{"compound": "hydroxylated α-cristobalite SiO2(101) (single silanols, 4.9 OH/nm²)", "system": "surface O atom (bonded to Si; accepting an H bond from N, accepting 2 H bonds from O; level with the adsorbate-free surface's top heavy atom) beside reacted HNEt2 (turned into C4H12N (with H from the slab, with no bond to the surface)), at a coverage of 0.61/nm²", "method": "r2SCAN ΔSCF on r2SCAN+rVV10 geometries", "remark": "its lab check passed, but had no case like this; other products may be lower", "core-level O 1s binding energy (from the vacuum level of the adsorbate-free surface, calibrated to one measured line) [eV]": 535.74, "core-level O 1s binding-energy shift (relative to the substrate's own line) [eV]": -2.24, "initial-state part of the O 1s shift (relative to the substrate's own line) [eV]": -1.68, "final-state (screening) part of the O 1s shift (relative to the substrate's own line) [eV]": -0.56}